| crystal | space group | system | method | remark | ΔQ (0/-1) [amu^½ Å] | maximum atomic displacement between charge states 0 and -1 [Å] |
|---|---|---|---|---|---|---|
| quartz (silicon(IV) oxide) | P3221 | defect pair of a substitutional F impurity at the O site and a substitutional S impurity at the O site, net magnetization 1 μB (q = 0), 0 μB (q = -1), metastable geometry for q = -1 | HISS | one charge is never the lowest (negative U) | 8.13 | 0.62 |